[rev-vdW-DF2] transition state of hydrogen in-diffusion at the (111) surface of rhodium, 1.8 H atoms/nm², between its most stable site up to 2.15 Å deep and that 2.15 to 4.3 Å deep: height of the hydrogen atom over the uppermost atoms of the pristine surface = -2.12 Å, nearest-neighbor H–Rh distance = 1.67 Å, H Bader charge = -0.09 e
[rev-vdW-DF2] transition state for inward diffusion of H at Al₃Sc(111) with mixed Al/Sc termination, 1.1 H atoms/nm², between its most stable site on the surface and that up to 2.15 Å deep: height of the hydrogen atom over the uppermost atoms of the pristine surface = -1.12 Å, nearest-neighbor H–Al distance = 1.86 Å, nearest-neighbor H–Sc distance = 2.03 Å, H Bader charge = -0.93 e
[rev-vdW-DF2] H(ads) on the Mo (110) facet, the most weakly bound atom of an adsorbed layer of 14.3 H atoms/nm² (8 per cell), with the others left on the surface, most stable site: height of the hydrogen atom over the uppermost atoms of the pristine surface = 1.15 Å, nearest-neighbor H–Mo distance = 1.91 Å, distance d_H–H to the nearest neighbouring H of the overlayer = 2.73 Å, H Bader charge = -0.42 e
[rev-vdW-DF2] H_Ni defect 4.2 Å beneath the Al/Ni-terminated (110) surface of NiAl, H sits at the side of the vacancy, whose formation is included: height of the hydrogen atom over the uppermost atoms of the pristine surface = -3.28 Å, distance of H from the ideal lattice position = 1.25 Å, nearest-neighbor H–Ni distance = 1.56 Å, H Bader charge = -0.63 e, largest atomic displacement in the host lattice = 0.07 Å
[rev-vdW-DF2] H_Si defect 4.4 Å beneath the Co/Si-terminated (100) surface of CoSi, H sits at the side of the vacancy, whose formation is included: height of the hydrogen atom over the uppermost atoms of the pristine surface = -4.98 Å, distance of H from the ideal lattice position = 1.02 Å, nearest-neighbor H–Co distance = 1.72 Å, H Bader charge = -0.16 e, largest atomic displacement in the host lattice = 0.11 Å
[rev-vdW-DF2] saddle point for H migration into the Si-terminated (10-12) surface of TaSi₂, 1.0 H atoms/nm², between its most stable site on the surface and that up to 2.15 Å deep: height of the hydrogen atom over the uppermost atoms of the pristine surface = -0.87 Å, nearest-neighbor H–Si distance = 1.61 Å, H Bader charge = -0.59 e
[rev-vdW-DF2] saddle point for H migration into the Al-terminated (110) surface of Al₃Ta, 1.4 H atoms/nm², between its most stable site up to 2.15 Å deep and that 2.15 to 4.3 Å deep: height of the hydrogen atom over the uppermost atoms of the pristine surface = -1.68 Å, nearest-neighbor H–Al distance = 1.78 Å, nearest-neighbor H–Ta distance = 1.86 Å, H Bader charge = -1.04 e
[rev-vdW-DF2] H(ads) on the W (110) facet, 1.8 H atoms/nm², most stable site: height of the hydrogen atom over the uppermost atoms of the pristine surface = 1.11 Å, nearest-neighbor H–W distance = 1.93 Å, H Bader charge = -0.45 e
[rev-vdW-DF2] transition state for diffusion of H into the Ru/Si-terminated CsCl-type RuSi(110) surface, the most weakly bound atom of an adsorbed layer of 9.6 H atoms/nm² (7 per cell), with the others left on the surface, between its most stable site on the surface and that up to 2.15 Å deep: height of the hydrogen atom over the uppermost atoms of the pristine surface = -0.14 Å, nearest-neighbor H–Ru distance = 1.75 Å, nearest-neighbor H–Si distance = 1.81 Å, distance d_H–H to the nearest neighbouring H of the overlayer = 2.90 Å, H Bader charge = -0.39 e
[rev-vdW-DF2] transition state for diffusion of H into the stepped Ru(10-15) surface, 1.0 H atoms/nm², between its most stable site on the surface and that up to 2.15 Å deep: height of the hydrogen atom over the uppermost atoms of the pristine surface = -1.75 Å, nearest-neighbor H–Ru distance = 1.70 Å, H Bader charge = -0.19 e
[rev-vdW-DF2] transition state for diffusion of H into the Si-terminated tetragonal MoSi2(112) surface, 1.2 H atoms/nm², between its most stable site on the surface and that up to 2.15 Å deep: height of the hydrogen atom over the uppermost atoms of the pristine surface = -1.78 Å, nearest-neighbor H–Si distance = 1.64 Å, nearest-neighbor H–Mo distance = 1.73 Å, H Bader charge = -0.64 e
[rev-vdW-DF2] subsurface H_i in NiSi₂(111) (Si termination), the most weakly bound atom of an adsorbed layer of 9.8 H atoms/nm² (5 per cell), with the others left on the surface, most stable site 2.58 to 5.16 Å deep: height of the hydrogen atom over the uppermost atoms of the pristine surface = -3.78 Å, nearest-neighbor H–Ni distance = 1.60 Å, nearest-neighbor H–Si distance = 1.65 Å, distance d_H–H to the nearest neighbouring H of the overlayer = 5.49 Å, H Bader charge = -0.58 e
[rev-vdW-DF2] saddle point for H migration into the Si-terminated (011) surface of IrSi, axes b < a < c, 1.3 H atoms/nm², between its most stable site up to 2.15 Å deep and that 2.15 to 4.3 Å deep (remark: a whole plane shifted sideways, so it may depend on the slab's size): height of the hydrogen atom over the uppermost atoms of the pristine surface = -3.75 Å, nearest-neighbor H–Ir distance = 1.72 Å, nearest-neighbor H–Si distance = 1.79 Å, H Bader charge = -0.25 e
[rev-vdW-DF2] interstitial hydrogen just below the Ni/Si-terminated (010) surface of NiSi, axes b < a < c, 1.7 H atoms/nm², most stable site 2.15 to 4.3 Å deep: height of the hydrogen atom over the uppermost atoms of the pristine surface = -3.26 Å, nearest-neighbor H–Ni distance = 1.65 Å, nearest-neighbor H–Si distance = 1.94 Å, H Bader charge = -0.23 e
[rev-vdW-DF2] subsurface H_i in CoSi₂(111) (Si termination), the most weakly bound atom of an adsorbed layer of 10.1 H atoms/nm² (5 per cell), with the others left on the surface, most stable site 2.58 to 5.16 Å deep: height of the hydrogen atom over the uppermost atoms of the pristine surface = -4.66 Å, nearest-neighbor H–Co distance = 1.48 Å, distance d_H–H to the nearest neighbouring H of the overlayer = 5.90 Å, H Bader charge = -0.27 e
[rev-vdW-DF2] transition state for diffusion of H into the Si-terminated C54-TiSi2(111) surface, axes a < b < c, 1.5 H atoms/nm², between its most stable site up to 2.15 Å deep and that 2.15 to 4.3 Å deep (remark: the clean surface is partly reconstructed): height of the hydrogen atom over the uppermost atoms of the pristine surface = -2.23 Å, nearest-neighbor H–Si distance = 1.77 Å, nearest-neighbor H–Ti distance = 1.77 Å, H Bader charge = -0.56 e
[rev-vdW-DF2] H adatom on the Al-terminated RuAl(100) surface, the most weakly bound atom of an adsorbed layer of 9.8 H atoms/nm² (7 per cell), with the others left on the surface, most stable site: height of the hydrogen atom over the uppermost atoms of the pristine surface = 0.51 Å, nearest-neighbor H–Ru distance = 1.68 Å, distance d_H–H to the nearest neighbouring H of the overlayer = 2.49 Å, H Bader charge = -0.38 e
[rev-vdW-DF2] interstitial hydrogen impurity just beneath the (111) face of iridium, 1.7 H atoms/nm², most stable site 2.15 to 4.3 Å deep: height of the hydrogen atom over the uppermost atoms of the pristine surface = -3.50 Å, nearest-neighbor H–Ir distance = 1.86 Å, H Bader charge = -0.01 e
[rev-vdW-DF2] transition state of hydrogen in-diffusion at the (111) surface of palladium, 1.7 H atoms/nm², between its most stable site up to 2.15 Å deep and that 2.15 to 4.3 Å deep: height of the hydrogen atom over the uppermost atoms of the pristine surface = -2.17 Å, nearest-neighbor H–Pd distance = 1.69 Å, H Bader charge = -0.01 e
[rev-vdW-DF2] subsurface interstitial H under the Si-terminated MnP-type RhSi(011) surface, axes b < a < c, 1.3 H atoms/nm², most stable site 2.15 to 4.3 Å deep: height of the hydrogen atom over the uppermost atoms of the pristine surface = -4.28 Å, nearest-neighbor H–Rh distance = 1.81 Å, nearest-neighbor H–Si distance = 2.24 Å, H Bader charge = -0.09 e